| Formula | Symmetry | Case | Functional | Remark | Result |
|---|---|---|---|---|---|
| O4SnZn2 | P4_122, #91 | Y(Sn) | DFT-r2SCAN | - | nearest-neighbor Y-O distance (charge state +1) 2.17 Å; distance of the Y atom from the lattice site, charge +1 0.29 Å; nearest-neighbor Y-O distance (charge state 0) 2.15 Å; distance of the Y atom from the lattice site, charge 0 0.09 Å; nearest-neighbor Y-O distance (charge state -1) 2.18 Å; distance of the Y atom from the lattice site, charge -1 0.11 Å |
| MgAl2O4 spinel | Fd-3m | Y on Al's site | DD-RSH-CAM | this charge state isn't settled | nearest-neighbor Y-O distance (charge state +2) 2.08 Å; distance of the Y atom from the lattice site, charge +2 0.35 Å |